Calculations on substitutional Pt on the Si site at the interstitial-type Frank partial dislocation in Si [Fd-3m] (Burgers vector 1/3⟨111⟩, line along ⟨110⟩, fault plane (111), core structure: 5/7 ring, with every atom fourfold, one defect per 15.4 Å of line) with HSE06 on r2SCAN geometries (remark: the same calculation in r2SCAN missed its lab check) yield a defect–dislocation interaction energy, attraction counted as positive, Fermi energy 0.19 eV above the valence band edge of 1.33 eV and a defect–dislocation interaction energy, attraction counted as positive, Fermi energy 0.8 eV above the valence band edge of 1.67 eV.